{"formula": "Hf2TiVN4", "sg": "Cmmm", "case": "-1% equibiaxial strain in (001)", "xc": "SCAN", "remark": "doubtful", "DOS near E_F (about ±0.2 eV) [states/eV per atom]": 0.248, "DOS spin polarization near E_F [%]": -57.76, "maximum local spin moment [μ_B]": 2.070, "strain energy E_s [meV per atom]": 4.027, "mean in-plane stress σ_∥ (positive = tensile) [GPa]": -5.974}
{"formula": "Ni2InBi", "sg": "Pmn2_1", "case": "uniaxial strain ∥ [010]: +1.2%", "xc": "DFT-PBE", "theoretical E_g [eV]": 0.00}